1. BiSeO (space group I4/mmm): HSE06 lowest Γ-point phonon frequency excluding acoustic modes (imaginary reported as negative) 46.53 cm-1
2. MoCo2 (space group Cmcm): MACE-MPA-0 (machine-learned potential) lowest Γ-point phonon frequency excluding acoustic modes (imaginary reported as negative) 96.70 cm-1
3. BaLa2Zn2 (space group Cmmm, #65), on the lattice of BaCa2Zn2: HSE06 calculated Eg 0.0 eV
4. Nb3S2 (space group I4/mmm, #139): rev-vdW-DF2 near-Fermi-level density of states (DOS, window half-width ≈ 0.4 eV) 0.558 states/eV per atom
5. B2 CoAl (space group Pm-3m), +1% biaxial strain in the (111) plane: r²SCAN (remark: without LO-TO splitting) top zone-centre optical mode 352 cm-1
6. Cs3BO3 (space group P6_3/m, #176): HISS calculated minimum direct energy gap 2.575 eV
7. ordered GaP0.8As0.2 (space group Imm2, #44): PET-OMat-S+D3(BJ) (machine-learned potential) shear modulus (VRH average) 48.10 GPa, polycrystalline Young's modulus (Hill) 119.7 GPa, Poisson's ratio (Hill) 0.244, empirical Vickers hardness estimate 7.264 GPa, longitudinal acoustic velocity (polycrystalline average) 5.687 km s⁻¹, transverse sound velocity vt of the polycrystalline aggregate 3.309 km s⁻¹
8. RbSrCO3F (space group P-6m2, #187), -1% biaxial strain in the (10-10) plane: LDA strain-induced change in total energy 1.360 meV/atom, mean in-plane stress (negative in compression) -1.281 GPa